ordered Mg0.75Zn0.25S0.5Se0.5 in #156 by DFT (LDA) (remark: doubtful: it includes the strain energy of another functional's geometry) → ΔH_f -1.19 eV atom⁻¹
Sb4GaAs5 in #82 by DFT (LDA) (remark: doubtful: it includes the strain energy of another functional's geometry) → ΔH_f 0.16 eV atom⁻¹